{"compound": "a-InGaZnO4", "system": "O atom (bonded to 2 In and 2 Ga; to 2 In and 1 Ga without the defect; 3.98 Å from the defect) at interstitial H (charge -1; as a hydroxyl; nearest metals Ga at 2.4 Å, Zn at 2.6 Å, In at 2.8 Å, Ga at 3.1 Å and Zn at 3.3 Å)", "method": "r2SCAN meta-GGA", "remark": "not checked against measurements; a learned potential made the glass; metals trap two of the electrons, and in HSE06 such forms are almost never as stable as charge +1; includes a lasting rearrangement of the glass; without the cell's charged background, about 0.2 eV higher per unit of positive charge; with the core hole its sign may differ", "initial-state O 1s binding-energy shift (relative to its element's mean in the defect-free film) [eV]": -0.53, "initial-state O 1s binding-energy shift (relative to the same atom without the defect) [eV]": -0.03}